First-principles data

formula  symmetry  system  functional  remark  result
hexagonal Y<sub>3</sub>FeInS<sub>7</sub>  No. 173  -  r²SCAN  -  calculated band gap 1.2 eV
InAlS3  R3c  +2% biaxial strain in the (0001) plane  GGA-PBEsol  without LO-TO splitting  top zone-centre optical mode 350 cm^-1